Computed values

formula	system	method	remark	energy of dissociation at 0 K [eV]
gas-phase dissociation Co(EtCp)H⁻ → CoH + EtCp⁻	-	ωB97M-V//ωB97X-D3(BJ)	not checked against measurements	2.53
the gas-phase dissociation HOCO⁺ → CO2⁺ + H	parent molecule: hydroxyformyl radical	ωB97M-V//ωB97X-D3(BJ)	not checked against measurements	5.69
the gas-phase dissociation C3F6⁻ → CF3CCF2⁻ + F	parent molecule: hexafluoropropene	ωB97M-V//ωB97X-D3(BJ)	not checked against measurements	2.40
gas-phase dissociation MoCpCl(CO)⁺ → MoCpCl + CO⁺	-	ωB97M-V//ωB97X-D3(BJ)	not checked against measurements; a ground state's spin is unsure	8.58
gas-phase dissociation Ni(MeCp)(allyl)⁻ → Ni(MeCp)⁻ + allyl	-	ωB97M-V//ωB97X-D3(BJ)	not checked against measurements; a ground state's spin is unsure	2.73
gas-phase dissociation CH3CCl3⁺ (in loosely held pieces) → CCl3CH2⁺ (rearranged) + H	parent molecule: 1,1,1-trichloroethane	ωB97M-V//ωB97X-D3(BJ)	not checked against measurements	1.36
gas-phase reaction Mo(CO)5(PH3)⁻ → Mo(CO)4(PH3)⁻ + CO	-	ωB97M-V//ωB97X-D3(BJ)	not checked against measurements; the ion is at best metastable	0.48
removal of a neutral NiPr2 fragment from SiH2(NiPr2)⁺ in vacuum to leave SiH2⁺	-	ωB97M-V//ωB97X-D3(BJ)	not checked against measurements	5.93
the gas-phase dissociation Zr(MeCp)2Me(OMe)⁺ → Zr(MeCp)Me(OMe) + MeCp⁺	-	ωB97M-V//ωB97X-D3(BJ)	not checked against measurements; a ground state's spin is unsure	4.56
Ge⁺ + S dissociation channel of isolated GeS⁺	-	ωB97M-V//ωB97X-D3(BJ)	not checked against measurements	3.40
the gas-phase dissociation RuCl2(CO)3⁻ → RuCl(CO)3 + Cl⁻	-	ωB97M-V//ωB97X-D3(BJ)	not checked against measurements	2.06
gas-phase fragmentation reaction [Si2H5(NiPr2)]⁺ → [Si2H5]⁺ + NiPr2	parent molecule: (diisopropylamino)disilane	ωB97M-V//ωB97X-D3(BJ)	not checked against measurements	3.68
WFCl4 + F⁺ dissociation channel of isolated WF2Cl4⁺	-	ωB97M-V//ωB97X-D3(BJ)	not checked against measurements	10.75
Ir(PF3)2 + H⁺ dissociation channel of isolated IrH(PF3)2⁺	-	ωB97M-V//ωB97X-D3(BJ)	not checked against measurements	8.85
dissociation of rearranged HSO2⁺ into S(O)H and O⁺ in the gas phase	-	ωB97M-V//ωB97X-D3(BJ)	not checked against measurements	9.73
gas-phase dissociation BHEt2⁺ → BHEt⁺ + C2H5	-	ωB97M-V//ωB97X-D3(BJ)	not checked against measurements	1.50